First-principles data

IrCo2Cu2Al10 (P4mm) was studied in rSCAN, where its density of states within about 0.4 eV of the Fermi energy equals 0.411 states/eV per atom.

When HfO2 (phase not stated) at ambient pressure is measured, the smallest direct gap is 5.9 eV. t-hafnium oxide (under 6 GPa) was studied in GW (G₀W₀@PBE), where its computed direct band gap equals 6.515 eV.

Within DFT-PBE, ordered In0.25Ga0.25Al0.5N (P-42m) (-1% [100] uniaxial strain) is found to have an energy relative to the unstrained structure of 0.582 meV per atom and a uniaxial tensile stress (negative in compression) of -1.451 GPa.

Within DFT-r2SCAN, ordered In0.5Al1.5O3 (Cm) is found to have a computed direct band gap of 4.062 eV.

Co2AlCu (P-6m2) was studied in MACE-MPA-0 (machine-learned potential), where its formation energy from the elements equals 0.0 eV/atom.

BaPbZr2O6 (Pmm2) was studied in MACE-MPA-0 (machine-learned potential), where its bulk modulus K equals 137 GPa.

NaAgTe (P4/nmm) was studied in PET-OMAD-S (machine-learned potential) (remark: without LO-TO splitting), where its highest Γ-point phonon frequency equals 145 1/cm.

A sheet of WSeTe (+0.5% biaxial strain in its plane) was studied in DFT (LDA), where its computed direct band gap equals 1.478 eV.

Within DFT-PBEsol, Pt3PdSi2 (Amm2) ((010)-plane biaxial strain: -1%) is found to have a cell volume per atom of 14 Å³/atom.

Within DFT-PBE, Nd2Hf2O7 (Fd-3m) is found to have a cell volume per atom of 14 Å³/atom.

Within SCAN, ordered W0.5Mo0.5N (P3m1) (P3m1 atomic arrangement with 6% mixed pairs) is found to have a density of states within about 0.4 eV of the Fermi energy of 0.334 states/eV per atom.

Within HSE06@PBE, MgCaCl2Br2 (Cm) is found to have a computed Eg of 5.8 eV.